Simulation summary

With r²SCAN+rVV10, we obtain for PuAuBi2 (P4/nmm) a 6d orbital population per Pu atom (occupied states) of 2.4, a 5f orbital population per Pu atom (occupied states) of 5.5, a centroid of the occupied Pu 5f PDOS (EF = 0) of -0.92 eV, a 5d orbital population per Au atom (occupied states) of 9.6, a centroid of the occupied Au 5d PDOS (EF = 0) of -4.74 eV and a 6s orbital population per Bi atom (occupied states) of 1.7.

Calculations on Zr4InGeC2 (P-6m2) with DFT-r2SCAN yield a 4d orbital population per Zr atom (occupied states) of 2.9, a centroid of the occupied Zr 4d PDOS (EF = 0) of -2.62 eV, a 5s orbital population per In atom (occupied states) of 1.2, a centroid of the occupied In 5s PDOS (EF = 0) of -5.26 eV, a 5p orbital population per In atom (occupied states) of 2.2 and a centroid of the occupied In 5p PDOS (EF = 0) of -2.27 eV.

With DFT-r2SCAN, we obtain for Fe2Pd3Pt (Cmmm) a 3d orbital population per Fe atom (occupied states) of 6.4, a centroid of the occupied Fe 3d PDOS (EF = 0) of -3.62 eV, a 4d orbital population per Pd atom (occupied states) of 9.3, a centroid of the occupied Pd 4d PDOS (EF = 0) of -3.28 eV, a 5d orbital population per Pt atom (occupied states) of 9.1 and a centroid of the occupied Pt 5d PDOS (EF = 0) of -3.33 eV.

With r²SCAN+U, we obtain for SrCuSi4O10 (P4/ncc) a 3d orbital population per Cu atom (occupied states) of 9.2, a mean energy of the filled copper 3d states measured from the valence band edge of -3.09 eV, a 3p orbital population per Si atom (occupied states) of 0.9, a mean energy of the filled silicon 3p states measured from the valence band edge of -5.42 eV, a 2p orbital population per O atom (occupied states) of 5.2 and a mean energy of the filled oxygen 2p states measured from the valence band edge of -3.42 eV.